{"formula": "rhombohedral SnPS3", "sg": "R-3", "xc": "rev-vdW-DF2", "remark": "doubtful: differences from other cells or methods may come from unequal k-meshes, smearings or other settings", "hole effective mass mh* harmonically averaged over directions [mₑ]": 0.706}
{"formula": "NbWS2Se2", "sg": "P-6m2", "case": "neutral W vacancy, 24-atom cell, from the pure elements", "xc": "PBE+D3(BJ)", "ΔEf [eV]": 6.1}
{"formula": "NaLiNb2O6", "sg": "R3", "case": "neutral Li vacancy, 40-atom cell, from the pure elements", "xc": "r²SCAN", "ΔEf [eV]": 5.4}
{"formula": "HfNi2Sb", "sg": "P63/mmc", "case": "(10-10) surface, 7.2 Å film", "xc": "r²SCAN", "surface energy σ [J m-2]": 2.1}
{"formula": "Ge2STe", "sg": "Cm", "case": "Cl substituting for S, under -2% of biaxial strain in the (100) plane ({0001} on the underlying hexagonal axes), 1 in 9", "xc": "r²SCAN", "calculated HOMO-LUMO energy gap ΔEHL [eV]": 0.000}
{"formula": "TiMoN2", "sg": "P-3m1", "xc": "GGA-PBEsol", "average volume per atom [Å³/atom]": 10}
{"formula": "monoclinic B3Al2As5", "sg": "C2", "case": "(100) surface, d_slab = 16.5 Å", "xc": "HSE06@PBE", "ionisation energy [eV]": 4.9}
{"formula": "NiSb2", "sg": "Pnnm", "case": "(010) surface, 15.9 Å film", "xc": "r²SCAN", "DOS within ~0.2 eV of EF [states/eV per atom]": 0.461}
{"formula": "monoclinic PdTaNbS6", "sg": "Cm", "xc": "GGA-PBE", "DOS within ~0.4 eV of EF [states/eV per atom]": 0.144}
{"formula": "InN", "case": "(10-10) surface, d_slab = 9.3 Å", "xc": "GGA-PBE", "ionisation energy [eV]": 5.1}
{"formula": "rhombohedral InGa2AlSb4", "sg": "R3m", "case": "(11-20) surface, d_slab = 8.8 Å", "xc": "GGA-PBE", "calculated bandgap [eV]": 0.8}
{"formula": "trigonal SnSi4C", "sg": "P3m1", "case": "neutral silicon monovacancy (VSi) (next to 3 C and 1 Si), (0001) biaxial strain ε = -1.6% (indexed on the ordered crystal's axes), 24 atoms per cell", "xc": "LDA", "DOS within ~0.4 eV of EF [states/eV per atom]": 0.256}